First-principles data

Ba3CaH7 in Cmcm was studied in HSE06, where its computed band gap equals 0.0 eV. Within HSE06, C₃H₁₄Cl₅N in No. 9 is found to have a computed band gap of 7.2 eV.